formula, case, functional, remark, electronic energy of the singlet relative to the triplet [eV]
gaseous VH(OEt)3⁻, "triplet, anion of: triethoxohydridovanadium", ωB97M-V//ωB97X-D3(BJ), "the singlet is spin-contaminated, so the true gap is probably about twice this", 0.52